Simulation summary

With revPBE, we obtain for YScAl2N4 (#119) (remark: doubtful: it includes the strain energy of another functional's geometry) an energy of mixing from YSc3N4 and YAl3N4 in the I4/mmm structure of 11.37 meV/atom.